SrCaCo4GaB3 in No. 5
functional: r2SCAN meta-GGA
remark: doubtful: the cell and its end members may not have kept one structure
alloy formation enthalpy from the F222 parent compounds SrCaCo4Ga4 and SrCaCo4B4: 64.78 meV atom⁻¹

SrCaCo4Ga2B2 in No. 5
functional: MACE-MPA-0 (machine-learned potential)
remark: doubtful: the cell and its end members may not have kept one structure
alloy formation enthalpy from the F222 parent compounds SrCaCo4Ga4 and SrCaCo4B4: 82.59 meV atom⁻¹